{"compound": "adsorbed H₂ on Al-terminated Al₃Ta(110) carrying 21.5 pre-adsorbed H per nm²", "system": "1.4 nm² surface supercell", "method": "rev-vdW-DF2", "remark": "the layer is metastable", "intramolecular H–H bond length of the adsorbed species [Å]": 0.75}